DFT results

When Cu4 Se3 Tl1 (P4/mmm) is calculated with PBEsol with the coupling to phonons, the Sommerfeld constant γ is 8.38 mJ/(mol K²).